DFT results

Within r2SCAN+rVV10//rev-vdW-DF2, CH3 on the methylcyclopentadienyl-modified Rh(111) slab (initial MeCp surface density 1.9 per nm²) (supercell area of 1.57 nm²) (remark: the same calculation in rev-vdW-DF2 missed its lab check on clean surfaces; the slab's lower magnetic state isn't used; the clean surface's cell may differ in width) is found to have a change in adsorbate binding energy from the clean surface (positive = weakened, negative = strengthened) of 0.23 eV.